HSE06 run on ordered W₀.₄Mo₀.₆ (110) [I4/mmm], 6.7 Å thick film (remark: doubtful: it includes the strain energy of another functional's geometry) finished: surface formation energy = 3.6 J/m2